Computed values

N diffusion along the (10-11)[1-210] symmetric tilt grain boundary in hcp Ru | RPBE (remark: the same calculation in r2SCAN missed its lab check) | [1-210] diffusion activation energy, migration plus any defect formation 0.81 eV | [10-1-2] diffusion activation energy, migration plus any defect formation 1.50 eV | activation energy difference relative to bulk diffusion, along the easiest direction -0.07 eV | segregation-corrected activation energy difference, Q_gb + E_seg − Q_bulk (easiest direction) -0.70 eV
gallium diffusion in bulk face-centered cubic aluminum | RPBE (remark: the same calculation in r2SCAN missed its lab check) | Q (formation + migration) 1.17 eV
C diffusion along the Σ5 (001) twist grain boundary in fcc Rh | GGA-PBEsol (remark: the same calculation in r2SCAN missed its lab check) | [310] diffusion activation energy, migration plus any defect formation 1.41 eV
Cu self-diffusion along the Σ13 (320)[001] symmetric tilt grain boundary in fcc Cu | r²SCAN (remark: this method missed its lab check) | [001] diffusion activation energy, migration plus any defect formation 0.71 eV